Simulation summary

LuAuSi (space group P63/mmc) by HSE06 (remark: doubtful) → electronic density of states near the Fermi level (within about 0.2 eV) 0.332 states/eV per atom
InMnNO (space group #26), on the lattice of MgInNO by r²SCAN → electronic density of states near the Fermi level (within about 0.2 eV) 0.125 states/eV per atom, spin polarization P close to the Fermi level 72.85 %, maximum local spin moment 4.082 μ_B
CaCuAl6 (space group P4/mmm) by HSE06 → electronic density of states near the Fermi level (within about 0.2 eV) 0.213 states/eV per atom
strontium calcium bromide (SrCaBr2) (space group #166) by vdW-DF2 → electronic density of states near the Fermi level (within about 0.2 eV) 0.617 states/eV per atom, average Fermi velocity 3.382 10⁵ m/s
intermetallic ScAgCd2 (space group #225), -0.8% biaxial strain in the (111) plane by TM → electronic density of states near the Fermi level (within about 0.2 eV) 0.425 states/eV per atom, average Fermi velocity 5.666 10⁵ m/s, E(ε) − E(0) 1.908 meV atom⁻¹, mean biaxial stress (tension positive) -1.634 GPa
manganese gallium germanide (MnGaGe) (space group #129), -3.6% biaxial strain in the (100) plane by r²SCAN → electronic density of states near the Fermi level (within about 0.2 eV) 0.474 states/eV per atom, spin polarization P close to the Fermi level -10.04 %, maximum local spin moment 3.024 μ_B, E(ε) − E(0) 21.76 meV atom⁻¹, mean biaxial stress (tension positive) -6.858 GPa; vs measured: unstrained MnGaGe (Cu2Sb type, P4/nmm): ordered moment 1.66 μB (for Mn, M(I) site)
InAsO2 (space group #166) by optB86b-vdW → electronic density of states near the Fermi level (within about 0.2 eV) 0.154 states/eV per atom, average Fermi velocity 10.44 10⁵ m/s
Cu2ZnSnSeTe3 (space group Cm) by vdW-DF2 → electronic density of states near the Fermi level (within about 0.2 eV) 0.218 states/eV per atom
tantalum palladium antimonide (Ta2PdSb3) (space group #115), on the lattice of Zr2PdSb3 by r²SCAN → electronic density of states near the Fermi level (within about 0.2 eV) 0.725 states/eV per atom
intermetallic MgLaNi2Bi2 (space group #164) by MS0 → electronic density of states near the Fermi level (within about 0.2 eV) 0.491 states/eV per atom
intermetallic TaZrWMo (space group #216) by r²SCAN → electronic density of states near the Fermi level (within about 0.2 eV) 1.131 states/eV per atom, average Fermi velocity 5.529 10⁵ m/s, shear modulus (VRH average) 51.63 GPa, VRH Young's modulus 142.8 GPa, elastic constant C11 293.6 GPa, elastic constant C12 158.7 GPa
Ta2MoPd (space group Fm-3m), on the lattice of Hf2MoPd by LDA → electronic density of states near the Fermi level (within about 0.2 eV) 1.058 states/eV per atom, average Fermi velocity 3.551 10⁵ m/s
tin hafnium telluride (Sn2HfTe6) (space group #12), on the lattice of Sn2TiTe6 by HSE06 → electronic density of states near the Fermi level (within about 0.2 eV) 0.561 states/eV per atom
intermetallic TiCr2 (space group #227), +1% uniaxial strain along [111] by HSE06 → electronic density of states near the Fermi level (within about 0.2 eV) 0.331 states/eV per atom, E(ε) − E(0) 1.011 meV atom⁻¹, uniaxial stress (+ tensile, − compressive) 2.567 GPa
intermetallic Sr2AgGa (space group #123) by PBEsol (remark: doubtful) → electronic density of states near the Fermi level (within about 0.2 eV) 0.675 states/eV per atom, average Fermi velocity 4.158 10⁵ m/s
Sc2PSb (space group #123) by HSE06 → electronic density of states near the Fermi level (within about 0.2 eV) 0.081 states/eV per atom